{"compound": "monoclinic Ni8ZnGe2", "space_group": "C2/m, No. 12", "method": "r2SCAN", "formation energy per atom [eV atom⁻¹]": -0.14}
{"compound": "alpha-zinc metaphosphate", "space_group": "C2/c, No. 15", "method": "r2SCAN", "VB1–VB2 splitting [eV]": 0.00}
{"compound": "Cu2Au3Ga2", "space_group": "C2/m", "method": "r2SCAN", "lightness (L*)": 88, "redness (a*)": 0.00, "CIE b*": 10, "C*": 10}
{"compound": "CdAl2GeO6", "space_group": "C2/c", "method": "r2SCAN shifted to the HSE06 gap", "direct-transition absorption onset at α = 1 × 10⁴ cm⁻¹ [eV]": 4.12, "computed absorption onset energy minus bandgap [eV]": 0.07, "direct-transition absorption onset at α = 10 × 10⁴ cm⁻¹ [eV]": 5.79, "α_dir(589 nm) [per μm]": 0.00, "photovoltaic efficiency limit of a 0.5 μm film from direct optical transitions [%]": 0.0}
{"compound": "tetragonal Sr2Ga7Si", "space_group": "P-4m2, No. 115", "method": "r2SCAN", "imaginary part of the interband dielectric function at 3 eV": 21, "imaginary part of the interband dielectric function at 5 eV": 5.7}
{"compound": "Li3Sr2MoO6", "space_group": "C2/m", "method": "r2SCAN+U", "m*h (4° off [101]) [m₀]": 27}
{"compound": "monoclinic Bi2AlTe2BrCl4", "space_group": "C2/c, No. 15", "method": "r2SCAN+rVV10", "ratio of bulk to shear moduli (K/G)": 1.88, "longitudinal acoustic velocity [km s⁻¹]": 2.73, "transverse speed of sound [km s⁻¹]": 1.52, "Debye velocity [km s⁻¹]": 1.69, "Debye temperature (ΘD) [K]": 163, "theoretical minimum κL [W/m-K]": 0.33}
{"compound": "cubic MnNiRuSi", "space_group": "F-43m, No. 216", "method": "r2SCAN", "wavelength of the reflectance dip [nm]": 400, "reflectance at the dip [%]": 42}
{"compound": "tetragonal ordered BaMg0.5Zn1.5Pt2", "space_group": "P-4m2, No. 115", "method": "r2SCAN", "mean Bader charge on barium atoms [e]": 1.30, "mean Bader charge on magnesium atoms [e]": 1.53, "mean Bader charge on platinum atoms [e]": -1.26, "mean Bader charge on zinc atoms [e]": 0.31}
{"compound": "SrCa2F7", "space_group": "Cm", "method": "r2SCAN", "n-type DOS effective mass [m₀]": 19, "effective density of states in the conduction band at room temperature [cm⁻³]": 2.2e+21, "hole effective mass [m₀]": 9.0, "hole DOS effective mass [m₀]": 9.9, "effective density of states in the valence band at room temperature [cm⁻³]": 7.8e+20, "ΔE to next VB (same spin) [eV]": 0.02}
{"compound": "tetragonal Pd12Pt3Au", "space_group": "P4/mmm, No. 123", "method": "r2SCAN+SOC", "orbital magnetic moment of gold with spins along c [μ_B]": 0.030, "m_orb(Au) for M ∥ a [μ_B]": 0.027}
{"compound": "graftonite-type manganese(II) orthophosphate", "method": "HSE06", "computed direct band gap [eV]": 4.54}